DFT results

compound	symmetry	system	functional	result
Ca4Bi2O9	P-3c1	temperature: 300, grain: 20	PBEsol	phonon contribution to the thermal conductivity along c at 300 K (Peierls–Boltzmann equation, GGA-PBEsol) 4.90 W/(m K)
Mo4O11	Pmc2_1	-	r2SCAN+U	calculated VBM–CBM gap 0.00 eV
C2GeTi3	P6_3/mmc	-	PBEsol	electron-phonon resistivity at 300 K along the direction of highest conductivity 13.92 micro-ohm cm; resistivity anisotropy ρ_max/ρ_min 1.39; resistivity due to phonon scattering at 77 K, calculated with Ziman's formula 1.50 micro-ohm cm; phonon-limited TCR at 300 K 0.436 % per K; electron momentum relaxation time at 300 K (Drude model) 19.0 fs; plasma frequency (PBEsol) 4.10 eV
O9Sc4V2	P-3c1	-	r²SCAN	ρ 4.23 g/cc; decomposition energy (negative if stable) 55 meV/atom; E_coh per atom 6.80 eV atom⁻¹